First-principles data

rhombohedral Cu3Zn2 (#166) | r²SCAN | atomic volume 12.3 Å³/atom
triclinic Bi2OsO6 (#2) | r²SCAN | calculated energy gap 0.00 eV
tetragonal Nb4FeCo (#97) | r²SCAN | calculated energy gap 0.00 eV
triclinic NaZn2(HPO4)(PO4) (#2) | r²SCAN | zinc 3d occupation number per atom 9.9 | DOS-weighted average of E − E_VBM over occupied Zn 3d states -3.81 eV | hydrogen 1s occupation number per atom 0.4 | DOS-weighted average of E − E_VBM over occupied H 1s states -7.69 eV | phosphorus 3p occupation number per atom 1.1 | DOS-weighted average of E − E_VBM over occupied P 3p states -5.07 eV
Ir3Ge7 (Im-3m) | r²SCAN | density of states at the Fermi level 0.066 per eV per atom
LiTlSrCl4 (P21/m) | r²SCAN+rVV10 shifted to the HSE06 gap | energy at which direct absorption first reaches 1 per micrometre 5.66 eV | calculated onset–gap separation (E_onset − E_gap) 0.22 eV | energy at which direct absorption first reaches 10 per micrometre 5.85 eV | direct optical absorption coefficient α at λ = 589 nm 0.00 per μm | η_max of an ideal 0.5 μm thick solar cell (direct transitions only) 0.0 %
monoclinic Sr4Pd2Au (#8) | r²SCAN | G 16.1 GPa | modulus of elasticity in tension 41.5 GPa | Poisson's ratio 0.29 | ρ_calc 5.66 g cm⁻³ | modulus of hydrostatic compression 32.8 GPa | universal anisotropy index (5G_V/GR + KV/KR − 6) 0.39
monoclinic Na2Np2VS6 (#12) | r²SCAN | atomic volume 23.5 Å³/atom